Simulation summary

Q: What does DFT-r2SCAN give for SnSmF7 (No. 14)?
A: The first-neighbor distance r(Sn–F) is 1.96 angstrom and the first-neighbor distance r(Sm–F) is 2.24 angstrom.

Task: estimate the DFT-r2SCAN result for NiZrAs (No. 62).
Answer: imaginary part of the interband dielectric function at 3 eV 15 and imaginary part of the interband dielectric function at 5 eV 9.7